Calculated properties

Mg2InC (#11) was studied in r2SCAN meta-GGA, where its average volume per atom equals 20 A^3/atom.
BiVO4 (#5) was studied in r2SCAN meta-GGA, where its heat of formation equals -2.1 eV atom⁻¹.
Ca4TiSi4O14·5H2O (#1) was studied in HSE06 hybrid DFT, where its calculated minimum direct band gap equals 4.12 eV.
ZnMo4O8 (#5) was studied in r²SCAN+U, where its average volume per atom equals 13 A^3/atom.